Calculated properties

With HSE06, we obtain for Mo on Al's site near the interface of amorphous Al2O3 on amorphous InGaZnO4 (0.6 Å into the amorphous Al2O3 from interface 2, at a site bonded to 4 O) (remark: one site in one model; one charge is only metastable; includes a wider rearrangement of the stack; not converged with the cell's size; this method missed its lab check) a transition level above valence band of amorphous InGaZnO4 (+2/+1) of 2.87 eV, a transition level below conduction band of amorphous InGaZnO4 (+2/+1) of -0.25 eV, a transition level above valence band of amorphous Al2O3 (+2/+1) of 2.72 eV and a transition level below conduction band of amorphous Al2O3 (+2/+1) of 2.72 eV.

Calculations on amorphous Ga-Zn mixed oxide with a molar Ga-to-Zn ratio of 1:2 (quenched sample no. 3, free of defects) with LAK ΔSCF on r2SCAN geometries (remark: such values missed their lab check; a learned potential made the glass) yield a change in the mean binding-energy difference O 1s less Ga 2p (relative to crystalline β-Ga2O3) of -0.07 eV and a change in the mean binding-energy difference O 1s less Zn 2p (relative to crystalline ZnO) of -0.06 eV.

Calculations on S trapped at a vacancy in Pt (Fm-3m) (S next to 8 Pt, including the vacancy's formation, S taken from S2 gas) with r²SCAN (remark: not checked against measurements; run without spin, though r2SCAN would give the crystal moments) yield a solution energy (without zero-point energy) of 0.52 eV and a solution energy (with zero-point energy) of 0.54 eV.

With rev-vdW-DF2, we obtain for C diffusion toward the bulk at the W(100) surface (θ_C = 1.2 atoms/nm², lowest surface minimum → lowest subsurface minimum ≤ 2.15 Å deep) (remark: this method missed its lab check) an overall barrier (without zero-point energy) of 2.68 eV, a zero-point correction to the barrier of -0.03 eV and a rate prefactor (300 °C) of 1.1e+13 s⁻¹.

Calculations on the nitrogen-on-oxygen substitutional defect in amorphous indium-gallium-zinc oxide (In:Ga:Zn molar ratio of 2:2:1) (for E_F at the conduction band minimum and ½N2 and ½O2 reservoirs, at the oxygen site formerly bound to gallium at 1.85 and 1.86 Å and indium at 2.25 Å) with HSE06 (relaxed in HSE06) (remark: a learned potential made the glass; not checked against measurements, and a related check on crystals missed; one site in one model; includes a lasting rearrangement of the glass) yield a formation energy (charge -1) of 4.05 eV.

Calculations on the reactant complex of the gas-phase ligand exchange AlH(CH3)2 + TiCl4 → AlH(CH3)Cl + Ti(CH3)Cl3 (singlet) with PBE0-D3(BJ)//ωB97X-D3(BJ) (remark: not checked against measurements) yield an enthalpy at 298 K relative to the separated reactants of -88.5 kJ/mol.

Calculations on an O dangling bond (backed by one Al and one H) near the interface of amorphous Al2O3 on monolayer WSe2 (0.9 Å into the amorphous Al2O3 from interface 2, total charge 0, reaction: O-H + H′2 → O-H′ + HH′) with HISS (remark: one path at one site in one model; an end point may not be fully relaxed; not checked against measurements) yield an energy of the initial state relative to the neutral passivated site alone and H2 in the gas of 0.48 eV and an energy of the final state relative to the neutral passivated site alone and H2 in the gas of 0.48 eV.

With r2SCAN+rVV10//rev-vdW-DF2, we obtain for the reaction Zr(CH3O)(MeCp)2(CH3)* → Zr(cyclo[C(CH2)CHCHCHCH])(CH3O)(MeCp)(CH3)* + H* on Al-terminated D023-ZrAl3(110) (remark: the same calculation in rev-vdW-DF2 missed its lab check) an activation barrier from the adsorbed reactant of 1.63 eV and an energy of the transition state relative to the gas-phase reactant of 0.21 eV.

With ωB97M-V/SMD//B3LYP-D4, we obtain for the reaction of H2O2 with Sc(OH)2(H2O)–OSc(OH)2(H2O) (model compound for Sc2O3) in water that cleaves the Sc–O linkage but not the reagent's O–O bond (3 additional explicit waters, etchant concentration 1 mol/L, via initial coordination of the entering group to the metal) (remark: this method missed its lab check; the metal has fewer neighbors than in many solids, so may react far more easily than its film; the metal may hold too few waters; ωB97M-V's barriers on metals are below measured ones; forms with a further bridge, which can be much lower, were left out) a Gibbs energy barrier at 25 °C (largest rise from the reactants or any minimum reached first, even off the path) of 49.5 kJ/mol and a log10 of the Eyring rate per bond in s⁻¹ (25 °C, 1 mol/L of etchant) of 4.1.

Calculations on Mg on Hf's site next to interstitial Cu in monoclinic HfO2 (P21/c) (charge -1) with r²SCAN (remark: such values missed their lab check) yield an initial-state O 1s binding-energy shift from the perfect crystal (one atom 3.1 Å from the defect's centre, the lower in value of 2 sorts there) of -0.62 eV, an initial-state O 1s binding-energy shift from the perfect crystal (one atom 3.1 Å from the defect's centre, the higher in value of 2 sorts there) of 0.23 eV and an initial-state O 1s binding-energy shift from the perfect crystal (one atom 3.7 Å from the defect's centre) of -0.15 eV.

Calculations on the reaction O-H* + TiCl4 → O-TiCl3* + HCl (first ligand exchange) on 4H-SiC(0001), with one OH on each top Si atom (0.98 nm² surface cell) with HSE06-D3(BJ)//r2SCAN+rVV10 (remark: r2SCAN+rVV10 missed its lab check on barriers; a higher saddle may lie on the way; on the hexagonally stacked one of this polytype's two terraces) yield an activation barrier (from the adsorbed state) of 0.80 eV, a transition-state energy (relative to the separated reactants) of 0.28 eV, a reverse barrier (from the adsorbed products) of 1.06 eV and an overall barrier (largest rise from any state to a later one, desorption included) of 0.80 eV.

With r²SCAN, we obtain for an O atom occupying a F lattice site adjacent to an O atom occupying a F lattice site (OF–OF) in fluorite CaF2 (lowest-energy configuration for each charge state) (remark: the supercell may bias an open shell's anisotropy; not checked against measurements) a lowest principal value of the elastic dipole (positive if it expands the crystal) (charge +1, Fermi level at the valence band top) of 0.8 eV, a middle principal value of the elastic dipole (positive if it expands the crystal) (charge +1, Fermi level at the valence band top) of 4.0 eV and a highest principal value of the elastic dipole (positive if it expands the crystal) (charge +1, Fermi level at the valence band top) of 7.4 eV.

Calculations on gaseous SnMe(NH2)3 (name: triamido(methyl)tin) with binary-encounter-Bethe (BEB) theory on G0W0 levels//ωB97X-D3(BJ) (remark: this method missed its lab check) yield a peak total electron-impact ionization cross section of 15.9 Å².

Calculations on a La atom occupying an In lattice site (LaIn) in GaInO4Zn (No. 160) (ordered cell, neutral defect density 1e20 cm⁻³) with r2SCAN + T-matrix and Boltzmann transport (remark: this method missed its lab check; the real, disordered material conducts heat much less well) yield a mean phonon-defect scattering rate (1.5 THz) of 21 ns⁻¹ and a mean phonon-defect scattering rate (2 THz) of 6.8 ns⁻¹.

With PBEsol on rescaled r2SCAN geometries, we obtain for a freestanding 0.71 nm thick membrane with (111) surface orientation, made of Ag (No. 225) (slab of 3 atomic layers, ordered N adlayer (6.9 atoms/nm²) on the top surface) (remark: not checked against measurements) an adsorption energy per N atom (against ½ N2, negative if bound, without zero-point energy) of 2.96 eV.

Calculations on a B atom (in B2H6; bonded to 4 H) of reacted B2H6 (rearranged) on fluorinated wurtzite ZnO(10-10) (F coverage 11.9 nm⁻²) (surface concentration Γ = 0.75 nm⁻²) with PBEsol ΔSCF on r2SCAN+rVV10 geometries (remark: its lab check passed, but had no case like this; the surface is metastable, as it has a lower form; other products may be lower) yield a core-level B 1s binding energy (from the vacuum level of the adsorbate-free surface, calibrated to one measured line) of 194.93 eV.

Calculations on one impact of a neutral 35 eV Ar atom on clean MgO(100) (incident along the normal, aimed at a point 0.1 Å from the highest Mg atom, on a line that passes 0.10 Å from Mg at the top and 0.09 Å from O 2.1 Å below the top, slab at 0 K) with r2SCAN molecular dynamics (remark: not checked against measurements; one trajectory, not a mean) yield a number of the slab's bonds left broken of 0.00.

Calculations on polar orthorhombic (Pca21) ZrO2 with Nd on 6.25% of the cation sites and compensating vacancies on 1.56% of the O sites ((111) film at -2% biaxial strain, one quasi-random Zr30Nd2O63 cell, uniform polarization reversal with oxygen crossing the cation planes, through Pbcm) with r2SCAN+rVV10 (remark: 4f levels left out) yield a volume per cation site (at the transition state) of 33.17 Å³ and a computed band gap (at the transition state) of 3.7 eV.

With RPBE//rev-vdW-DF2, we obtain for C2H5 adsorbed on Ru(0001) precovered with 1.3 cod per nm² (1.59 nm² cell, cod: 1,5-cyclooctadiene) (remark: the same calculation in rev-vdW-DF2 missed its lab check on clean surfaces) a formation energy (against CH4(g) and H2(g)) of 1.91 eV.

With r2SCAN on HSE06 geometries, we obtain for an Al atom occupying a Si lattice site adjacent to a P atom occupying a Si lattice site (AlSi–PSi) in sinoite (N2OSi2) (charge +1, spin 1/2, about C1 symmetry, nucleus: P with 1 O at 1.52 Å and 3 N at 1.64 to 1.65 Å, part of the defect, 4.05 Å from the atom with the most spin) (remark: the isotropic part lacks core polarization) an isotropic ³¹P hyperfine coupling a of -1.31 MHz and an axial ³¹P hyperfine coupling b (A∥ = a + 2b) of 0.34 MHz.

With PBEsol, we obtain for interfacial Ge at coincident Mo(110)/TiN(001) (Γ = 1/0.84 atoms/nm², 12:10 interface supercell, twisted by 26.2°, TiN lattice strained -1.9% and -4.1%) (remark: not checked against measurements; an idealized interface, with no sites tried inside the TiN) a segregation energy from a substitutional site in bulk Mo (negative if bound) (most stable site) of -1.13 eV.

With LAK on r2SCAN geometries, we obtain for an In atom (bonded to 5 O; 3.11 Å from the defect) at an O vacancy with one H 2.6 Å away (charge -1; as H on metal; the missing O was bonded to 3 In; the metals nearest to the vacant site are In at 1.7 Å, In at 1.8 Å, In at 2.3 Å, In at 3.1 Å and Ga at 3.4 Å) in a-In–Ga–Zn–O with cation ratio In:Ga:Zn = 2:1:1 (remark: such values missed their lab check, which had only other elements; a learned potential made the glass; it may ionize in a larger cell; metals trap two of the electrons, and in HSE06 such forms are almost never as stable as charge +1; the sign means little, as η is near 1) a quadrupole coupling C_Q of ¹¹⁵In of -185 MHz.

With r²SCAN, we obtain for the substitutional-interstitial Mn-H pair (Mn on the Cu site) in Al2Cu (No. 140) (θ structure, 96-site cell, d = 1.60 Å, 3 host atoms neighbouring both, H with 3 Al neighbours) (remark: not checked against measurements; the functionals find different magnetic states; may not be converged with the k-mesh) a binding energy (positive if they attract) of -0.007 eV.

With optB88-vdW on rev-vdW-DF2 geometries, we obtain for an ordered monolayer of the phosphonic acid C12H11O3P (R-PO(OH)2 → RPO3H* + ½ H2, R = biphenyl-4-yl) on (111) face of bare nickel (molecular coverage 3.85 nm⁻², 2 per periodic cell) (remark: not checked against measurements) a reaction energy per molecule (from the uncoated surface and the gas, negative if favourable) of -2.52 eV.

With PBEsol on rescaled r2SCAN geometries, we obtain for a free-standing wire, 0.59 nm across and running along [001], of NW2 (No. 141) (modeled as a periodic W12N6 cell of 18 atoms) (remark: this method missed its lab check on elements' work functions) a work function of 3.82 eV.

Calculations on N on O's site in rhombohedral LaAlO3 (R-3c) (net spin 1 μB at charge +2 and 2 μB at charge +1, in a metastable form at charge +1) with DD-r2SCAN + one-dimensional multiphonon theory with HSE06 coupling (remark: one charge is never the lowest (negative U); from an extrapolated curve; near or past the s-wave limit, so it only shows fast capture; such values missed their lab check badly, and real capture can be far faster) yield a direct multiphonon capture cross-section at 300 K (electron capture at charge +2) of 7.7e-13 cm².

Calculations on the recoil ejection of GeF from the surface of initially clean Ge(100)-p(2×2) (asymmetric dimers) with 12.5 F/nm² added (outward-normal kick to the whole GeF group, 2 Ge-Ge and 2 Ge-F bonds to the surface, Ge 1.73 Å below the highest atom, 1.28 nm² cell, 0 K, one trajectory, 5.754 eV recoil) with r2SCAN molecular dynamics yield a rise of the GeF (at 147.75 fs) of 3.51 Å and a rise of the GeF (at 177.17 fs) of 4.03 Å.

Calculations on the recoil ejection of Ti from the surface of TiN(100), N→O substituted (1.4 nm⁻²), from the bare surface (outward kick perpendicular to the surface on the Ti atom (4 Ti-N plus 1 Ti-O surface bonds, 0.20 Å below the top atom), 0.71 nm² supercell at 0 K) with r2SCAN molecular dynamics (remark: not checked against measurements; the free atom's calculated spin isn't the real one's; from the kinematics of one elastic head-on hit from behind, so not a sputtering threshold) yield a minimum He ion energy to give the threshold recoil of 30.3 eV, a minimum Ne ion energy to give the threshold recoil of 10.3 eV, a minimum Ar ion energy to give the threshold recoil of 8.69 eV, a minimum Kr ion energy to give the threshold recoil of 9.32 eV, a minimum Xe ion energy to give the threshold recoil of 11.0 eV and a minimum electron energy to give the threshold recoil of 162 keV.

With optB86b-vdW on r2SCAN geometries, we obtain for vacancy-assisted Pt migration in SiTi (No. 62) (on the Ti site, paired with a V_Ti, axes b < c < a) (remark: not checked against measurements; activation energies built on it missed their lab check) a migration barrier (along [010]) of 3.19 eV, a upper bound on the migration barrier (in all three dimensions) of 3.66 eV and a top of the highest hop in which the guest moves (above the lowest guest-vacancy pair) of 1.27 eV.

Calculations on a (001)-oriented polar orthorhombic Hf0.5Zr0.5O2 film (space group Pca2_1) between two short-circuited RuAl(110) electrodes (8 cation planes thick, ordered alloy, CsCl-type RuAl strained to fit the film, abrupt single-domain model, polarization counted from cubic fluorite, with 1/2 O removed and 1/2 N added for each outermost cation at its top interface, polarized toward the top interface) with PBEsol with a finer k-mesh on r2SCAN+rVV10 geometries (remark: the same calculation in HSE06 missed its lab check) yield an electron barrier (interface that the polarization points away from) of 1.38 eV, an electron barrier (interface that the polarization points toward) of 1.43 eV, a hole barrier (interface that the polarization points away from) of 2.66 eV and a hole barrier (interface that the polarization points toward) of 2.61 eV.

Calculations on a C atom (in CH4InO; bonded to 3 H and In) of the adsorbed product of the step O-InMe2* + H2O → O-InMe(OH)* + CH4 (earlier: InMe3 binds at O-H and loses Me as CH4) on hydroxylated rutile SnO2(110) slab, 4.7 terminal OH and 4.7 μ-OH per nm² (surface concentration Γ = 0.78 nm⁻²) with PBEsol ΔSCF on r2SCAN+rVV10 geometries (remark: its lab check passed, but had no case like this; the product may have lower forms) yield a core-level C 1s binding energy (from the vacuum level of the adsorbate-free surface, calibrated to one measured line) of 289.84 eV.

With r²SCAN, we obtain for an O atom (bonded to 2 Ga and 1 Zn; 3.80 Å from the defect) at an O vacancy with two H 3.4 and 5.8 Å away (charge +2; as one H on metal and a hydroxyl; the missing O was bonded to 2 Ga and 1 Zn; the metals nearest to the vacant site are Ga at 1.7 Å, Ga at 2.0 Å, Zn at 2.2 Å, Ga at 3.3 Å and Zn at 3.4 Å) in amorphous Ga-Zn mixed oxide with a molar Ga-to-Zn ratio of 2:1 (remark: such values missed their lab check; a learned potential made the glass; includes a lasting rearrangement of the glass) a quadrupole coupling C_Q of ¹⁷O of 5.69 MHz and a field-gradient asymmetry η of 0.17.